Compound  System  Method  Remark  Result
the reaction CH3NH* → CH2NH* + H* on Al-terminated θ-CuAl2(001)  -  r2SCAN+rVV10//rev-vdW-DF2  the same calculation in rev-vdW-DF2 missed its lab check; the barrier may be too low, as DFT didn't follow the whole path  E$_{TS}$ − E$_{IS}$, with the adsorbed reactant as initial state 1.69 eV
CH$_3$N(C)CH$_3$(a) → N(CH$_3$)$_2$(a) + C(a), RhAl(110), Al/Rh termination  -  optB88-vdW//rev-vdW-DF2  the same calculation in rev-vdW-DF2 missed its lab check  E$_{TS}$ − E$_{IS}$, with the adsorbed reactant as initial state 1.74 eV
reaction Al(CH3)3* → Al(CH3)2* + CH3* on Al/Ni-terminated NiAl(110) precovered with 1.2 iPr-amd per nm²  1.64 nm² cell, iPr-amd: N,N'-diisopropylacetamidinate  RPBE//rev-vdW-DF2  the saddle has no imaginary mode on a rigid slab; the reactant is unbound in this method, so this means little  E$_{TS}$ − E$_{IS}$, with the adsorbed reactant as initial state 0.36 eV
surface reaction NHN_ads → N$_2$_ads + H_ads on single-crystal Ir(111)  -  RPBE//rev-vdW-DF2  the saddle is mainly another motion than the bond's breaking  E$_{TS}$ − E$_{IS}$, with the adsorbed reactant as initial state 0.51 eV
reaction Rh(acac)(cod)* → Rh(CH3C(O)CHC(CH2)O)(cod)* + H* on Rh(111) precovered with 3.8 NH per nm²  1.57 nm² cell, acac: acetylacetonate, cod: 1,5-cyclooctadiene  rev-vdW-DF2  this method missed its lab check on clean surfaces' barriers; the barrier may be too high, as the path starts above the reactants' lowest state  E$_{TS}$ − E$_{IS}$, with the adsorbed reactant as initial state 0.75 eV; change in transition-state energy from the clean surface, with both energies relative to the gas 1.08 eV
the reaction Al(CH3)2Cl* → Al(CH3)Cl* + CH3* on Al/Sc-terminated Al3Sc(111)  -  r2SCAN+rVV10//rev-vdW-DF2  the same calculation in rev-vdW-DF2 missed its lab check  E$_{TS}$ − E$_{IS}$, with the adsorbed reactant as initial state 0.39 eV; apparent activation energy relative to the gas-phase reactant -1.11 eV
SiH$_3$N(CH$_3$)$_2$(ads) → SiH$_2$N(CH$_3$)$_2$(ads) + H(ads) on Si-terminated C54-phase TiSi$_2$(111)  -  r2SCAN+rVV10//rev-vdW-DF2  the same calculation in rev-vdW-DF2 missed its lab check  E$_{TS}$ − E$_{IS}$, with the adsorbed reactant as initial state 0.01 eV; apparent activation energy relative to the gas-phase reactant -1.10 eV
the reaction Ru(CH3NC(CH2)NCH3)* → Ru* + CH3NC(CH2)NCH3* on Ru(10-11)  -  rev-vdW-DF2  this method missed its lab check  E$_{TS}$ − E$_{IS}$, with the adsorbed reactant as initial state 0.76 eV